- monoclinic Be2Sn2As3P in C2: G0W0 with spin-orbit coupling calculated band gap 1.5 eV
- orthorhombic BiCuPtS2 (1 3 0) in Cmc2_1: r2SCAN work function 4.8 eV
- hexagonal YAgO2 in P6_3/mmc: HSE06 volume 16 Å³/atom
- NiAs-type CuSn in P63/mmc, (21-30) surface: r2SCAN work function 4.4 eV